Calculated properties

## fluorinated α-Al₂O₃(0001), θ(F) = 15.3 nm⁻², ligand transfer F* + SiH2Cl2 → Cl* + SiH2FCl, which hands Cl to a top Al atom (originally bonded to 3 O and 3 F), 1.37 nm² surface cell
r²SCAN+rVV10 results
remark: a surface atom is also pulled from its site; the product has a lower form
length of the new Cl-Al bond in the product: 2.05 Å